PET-MAD-S 1.6 (machine-learned potential) gives Fr2WOCl5 (space group I4mm) (at a pressure of 2 GPa) a volume of 27 Å³/atom. PBEsol predicts that KCsO (space group P4/nmm) (remark: doubtful: the cell is unstable against strain in DFT) has an elastic constant C12 of 15.15 GPa, an elastic constant C13 of 14.76 GPa and an elastic constant C33 of 41.28 GPa. PBEsol gives gallium nitride (space group P4_2/mnm) an energy relative to the wurtzite structure of 56.80 meV/atom. PBEsol gives K2TiTaO6 (space group Fm-3m) a bulk modulus of 176 GPa. HSE06 predicts that Co5Al (space group Amm2) (remark: doubtful: it relaxed to a cell whose proportions differ from the given one's by over 8%) has a theoretical band gap of 0.0 eV. r2SCAN gives HfNb (space group P2_1/m) a density of 11.24 g/cm³, a mean distance to the nearest neighbour of 2.858 Å, a lattice constant a of 3.021 Å, a lattice constant b of 4.685 Å, a lattice constant c of 5.813 Å and a β of the conventional cell of 103.0 °. MN15-L gives MoCu3 (space group Pm-3m) (in the MoZn3 lattice) a density of states within about 0.2 eV of the Fermi level of 0.649 states/eV per atom, a mean Fermi velocity of 4.262 10⁵ m/s, a spin polarisation near the Fermi level of -27.31 % and a largest spin moment on one atom of 2.860 μB. HISS gives MoCo (space group Pmma) a theoretical band gap of 0.0 eV. LDA gives CSi2 (space group P2/m) a density of states within about 0.4 eV of the Fermi level of 0.171 states/eV per atom. SevenNet-0 (machine-learned potential) predicts that SnPbCd2SeTe3 (space group Pm) has a highest zone-centre vibration of the computed cell of 156.7 cm⁻¹ and an energy of mixing from Pb2Cd2SeTe3 and Sn2Cd2SeTe3 in the Pm structure of -4.102 meV/atom. r2SCAN gives NaAg4Cl5 (space group I4/mmm) a volume of 21 Å³/atom. r2SCAN predicts that 8H-silicon carbide (space group P6_3mc) (under uniaxial strain of +1.5% in the [0001] direction) has a theoretical smallest direct gap of 3.274 eV. When unstrained SiC (3C, F-43m) is measured, the smallest direct gap is 6.0 eV (298 K). SevenNet-l3i5 (machine-learned potential) predicts that CsRb3Cu2O4 (space group Amm2) (remark: without LO-TO splitting) has a highest zone-center phonon frequency of 776 cm-1. AM05 predicts that Pb7S2Se3Te2 (space group R3m) has a mean electron effective mass of 0.48 m_e. HSEsol gives RbCrF6 (space group R-3) (-1.2% biaxial strain parallel to (0001)) a theoretical band gap of 2.8 eV. HISS gives PbSn5Se6 (space group C2/m) (+1.2% shear deformation between [001] and [010]) a theoretical band gap of 0.0 eV. PBEsol predicts that Al6NP4As (space group P3m1) has a volume of 19 Å³/atom. PET-OMAD-S (machine-learned potential) predicts that Ru2AuAl3 (space group Cmmm) has a lowest optical phonon at the zone centre (negative if imaginary) of 111.1 cm⁻¹. PET-OMat-S (machine-learned potential) gives BaCa3Zn2 (space group P4mm) a shear modulus (Hill average) of 13.72 GPa, a Young's modulus (Hill average) of 33.57 GPa, an elastic constant C11 of 41.71 GPa, an elastic constant C12 of 10.32 GPa, an elastic constant C13 of 11.88 GPa and an elastic constant C33 of 31.37 GPa. PET-OMat-S+D3(BJ) (machine-learned potential) gives Ga2In2Te5Se (space group Cm) (remark: without LO-TO splitting) a highest zone-center phonon frequency of 237 cm-1. PET-OMat-S (machine-learned potential) predicts that ScHfZnGa (space group P4mm) has an elastic constant C44 of 72.29 GPa, a Poisson's ratio (Hill average) of 0.366, a longitudinal speed of sound in a polycrystal of 3.978 km/s, a transverse speed of sound in a polycrystal of 1.830 km/s and an elastic Debye temperature of 232.2 K. PBEsol predicts that Ba3GeS4O (space group R3m) has a mean electron effective mass of 0.64 m_e. HSE06+D3(BJ) predicts that HfSnPtSe6 (space group R3) (+2.4% biaxial strain parallel to (0001)) has a theoretical smallest direct gap of 1.364 eV, an energy relative to the unstrained cell of 10.01 meV/atom and a mean in-plane stress, positive in tension of 2.817 GPa. HSE06 gives Al4PAsSb2 (space group R3m) (+3.6% shear deformation between [1-100] and [11-20]) a lowest optical phonon at the zone centre (negative if imaginary) of 46.76 cm⁻¹.